Computed values

[r²SCAN] NiCoIr6 (C2/m): a-axis lattice constant = 8.433 Å, cell parameter along the b axis = 3.778 Å, unit-cell edge length c = 7.564 Å
[r²SCAN] MnB2TiO6 (R-3): a-axis lattice constant = 4.701 Å, unit-cell edge length c = 14.85 Å
[r²SCAN] NiCaSi2 (P63/mmc): a-axis lattice constant = 3.857 Å, unit-cell edge length c = 10.69 Å, mass per unit volume = 3.736 g/cm3, mean nearest-neighbour (NN) spacing = 2.492 Å, closest atom–atom distance = 2.321 Å
[r²SCAN] PtScLiGe (F-43m): a-axis lattice constant = 6.258 Å
[r²SCAN] GaCoPt (P-1): a-axis lattice constant = 3.911 Å, cell parameter along the b axis = 4.568 Å, unit-cell edge length c = 5.169 Å, mass per unit volume = 13.10 g/cm3, mean nearest-neighbour (NN) spacing = 2.563 Å, average bond length from Co to its 12 closest atoms = 2.689 Å
[GGA-PBEsol] YNi3Cu2 (P6/mmm), Co substituting for Ni, 1 in 18: a-axis lattice constant = 4.880 Å, unit-cell edge length c = 3.914 Å, mean dopant-site bond length (CN = 8) = 2.412 Å, relative change in mean atomic volume = 0.002 %
[r²SCAN] cubic BaZrO3 (Pm-3m), Zn substituting for Zr, 1 in 8: a-axis lattice constant = 4.193 Å, mean dopant-site bond length (CN = 6) = 2.104 Å, relative change in mean atomic volume = -0.955 %
[r²SCAN] In5CuNi6 (P-6m2), point defect Cd(In) (site 2 of 4), sublattice concentration 1/15: a-axis lattice constant = 5.158 Å, unit-cell edge length c = 8.504 Å, mean dopant-site bond length (CN = 6) = 2.628 Å, relative change in mean atomic volume = -0.103 %
[r²SCAN] Sn4Ge9Si3 (P1), point defect P(Ge) (site 7 of 9), sublattice concentration 1/18: a-axis lattice constant = 4.117 Å, cell parameter along the b axis = 7.200 Å, unit-cell edge length c = 14.10 Å, mean dopant-site bond length (CN = 4) = 2.508 Å, relative change in mean atomic volume = -0.058 %
[r²SCAN] GaZn3AgS5 (P1): a-axis lattice constant = 6.339 Å, cell parameter along the b axis = 6.667 Å, unit-cell edge length c = 10.19 Å
[r2SCAN+D3(BJ)] Pt2Se3Te (P1): a-axis lattice constant = 3.817 Å, cell parameter along the b axis = 8.395 Å, unit-cell edge length c = 8.430 Å
[r²SCAN] Al2Pd4Mg3 (P-3m1), point defect Ag(Pd) (8-fold site), sublattice concentration 1/16: a-axis lattice constant = 4.382 Å, unit-cell edge length c = 8.388 Å, mean dopant-site bond length (CN = 8) = 2.718 Å, relative change in mean atomic volume = 0.708 %
[r²SCAN] SrMg2Bi2 (P-1), Y substituting for Sr, 1 in 5: a-axis lattice constant = 4.671 Å, cell parameter along the b axis = 4.675 Å, unit-cell edge length c = 7.497 Å, mean dopant-site bond length (CN = 6) = 3.420 Å, relative change in mean atomic volume = -2.131 %
[GGA-PBEsol] Al7Cu2NiPt2 (Cm), point defect Au(Cu) (next to 8 Al), dopant: Au, 25% (remark: doubtful: differences from other cells or methods may come from unequal k-meshes, smearings or other settings): a-axis lattice constant = 7.107 Å, cell parameter along the b axis = 4.090 Å, unit-cell edge length c = 13.60 Å
[r²SCAN] BiIn2Ni2 (P3m1): a-axis lattice constant = 4.435 Å, unit-cell edge length c = 5.625 Å
[GGA-PBEsol] Hg3Cd2Se2Te3 (Cm): a-axis lattice constant = 7.768 Å, cell parameter along the b axis = 4.508 Å, unit-cell edge length c = 18.52 Å, mass per unit volume = 7.067 g/cm3, mean nearest-neighbour (NN) spacing = 2.719 Å, average bond length from Te to its 4 closest atoms = 2.797 Å
[r²SCAN] chalcopyrite InAgTe2, point defect Ge(In), dopant: Ge, 25%: a-axis lattice constant = 6.506 Å, unit-cell edge length c = 12.78 Å, mean dopant-site bond length (CN = 4) = 2.769 Å, relative change in mean atomic volume = -0.865 %
[r²SCAN] Li2KSbSe4 (I-42m): a-axis lattice constant = 7.053 Å, unit-cell edge length c = 8.840 Å
[r²SCAN] SnSiGe2 (Amm2): a-axis lattice constant = 4.113 Å, cell parameter along the b axis = 8.268 Å, unit-cell edge length c = 11.71 Å
[GGA-PBEsol] CuRhIrBa (R3m): a-axis lattice constant = 4.332 Å, unit-cell edge length c = 16.23 Å, mass per unit volume = 9.368 g/cm3, mean nearest-neighbour (NN) spacing = 2.639 Å, closest atom–atom distance = 2.506 Å
[r²SCAN] Sc4YN5 (R-3m): a-axis lattice constant = 3.246 Å, unit-cell edge length c = 39.76 Å
[r²SCAN] In3P2Sb (Cm), point defect Sn(In) (site 1 of 6), sublattice concentration 1/18: a-axis lattice constant = 14.36 Å, cell parameter along the b axis = 4.353 Å, unit-cell edge length c = 12.26 Å, mean dopant-site bond length (CN = 4) = 2.695 Å, relative change in mean atomic volume = 0.589 %
[r²SCAN] Ga2SeTe2 (Cm), point defect Cd(Ga) (next to 1 Se and 3 Te), sublattice concentration 1/12: a-axis lattice constant = 13.79 Å, cell parameter along the b axis = 4.007 Å, unit-cell edge length c = 5.999 Å, mean dopant-site bond length (CN = 4) = 2.749 Å, relative change in mean atomic volume = 0.753 %
[r²SCAN] Ga3B2P3Sb2 (R3m): a-axis lattice constant = 3.793 Å, unit-cell edge length c = 47.16 Å, mass per unit volume = 4.809 g/cm3, mean nearest-neighbour (NN) spacing = 2.255 Å, closest atom–atom distance = 1.969 Å